Simulation summary

Task: estimate the DFT (r2SCAN) result for orthorhombic ScHf<sub>2</sub>Co (space group Cmcm).
Answer: site moments (Sc) 0.10 μB and site moments (Co) 0.07 μB

Task: estimate the DFT (r2SCAN) result for YScCr2Si2C (space group Cm).
Answer: electrons per atom (filled shells, Y 4d) 2.2, electrons per atom (filled shells, Sc 3d) 1.8, band centre from the Fermi level (filled shells, Sc 3d) -2.28 eV, electrons per atom (filled shells, Cr 3d) 5.1, band centre from the Fermi level (filled shells, Cr 3d) -2.38 eV and electrons per atom (filled shells, Si 3p) 3.1

Task: estimate the DFT (r2SCAN) result for KGeIO6 (space group P312).
Answer: mean Bader charge (K) 0.90 e, mean Bader charge (Ge) 2.53 e, mean Bader charge (I) 3.60 e and mean Bader charge (O) -1.17 e

Q: What does r2SCAN+rVV10 shifted to the HSE06 gap give for monoclinic CaPaBr<sub>6</sub> (space group C2/m)?
A: The onset of direct absorption at 1 per μm is 4.44 eV, the calculated onset above band gap is 1.22 eV, the onset of direct absorption at 10 per μm is 5.60 eV, the direct absorption at 589 nm is 0.00 per μm and the efficiency of an ideal solar cell 0.5 μm thick by direct absorption is 0.3 %.

Q: What does DFT (r2SCAN) give for tetragonal LaZrGe (space group I4/mmm)?
A: The mean Bader charge (La) is 1.20 e, the mean Bader charge (Zr) is 0.75 e and the mean Bader charge (Ge) is -1.94 e.

Q: What does DFT (r2SCAN) give for cubic Y<sub>2</sub>RhIr (space group Fm-3m)?
A: The interband ε2 (3 eV) is 7.5 and the interband ε2 (5 eV) is 12.

Task: estimate the r2SCAN shifted to the HSE06 gap result for rhombohedral CaBiGa<sub>2</sub>O<sub>6</sub> (space group R3).
Answer: calculated onset above band gap 0.35 eV, onset of direct absorption at 10 per μm 1.42 eV, direct absorption at 589 nm 1.0 per μm and efficiency of an ideal solar cell 0.5 μm thick by direct absorption 17.7 %

Q: What does DFT (r2SCAN) give for trigonal BaPdPuO<sub>6</sub> (space group P-31c)?
A: The quadrupole coupling size (O) is 7.12 MHz and the highest NQR line (O) is 2.03 MHz.